lone tungsten atom on a free-standing one-layer 1H-WSe<sub>2</sub> membrane with a top-side Se vacancy dimer, where it lands from below
functional: r²SCAN+rVV10
remark: this method missed its lab check
height above the sheet's mid-plane: -1.55 Å

single Hf atom on freestanding 1H-WSe<sub>2</sub> monolayer with one Se vacancy in the top Se layer, at the transition state for passing through
functional: r²SCAN+rVV10
height above the sheet's mid-plane: -3.09 Å
Bader charge of Hf: 1.25 e
Hirshfeld moment of Hf: 1.36 μB
net spin moment: 2 μB
shortest Hf-Se distance: 2.45 Å
shortest Hf-W distance: 3.19 Å

one Bi atom on free-standing monolayer 1H-MoS2 with O in place of one S of the upper face, at the transition state for passing through
functional: r²SCAN+rVV10
height above the sheet's mid-plane: -0.76 Å
Bader charge of Bi: 0.93 e
Hirshfeld moment of Bi: 0.09 μB
net spin moment: 1 μB
shortest Bi-O distance: 2.22 Å
shortest Bi-S distance: 2.44 Å

one Bi atom on free-standing monolayer h-BN with a single N vacancy, where it lands from below
functional: r²SCAN+rVV10
remark: this method missed its lab check
height above the sheet's mid-plane: -1.98 Å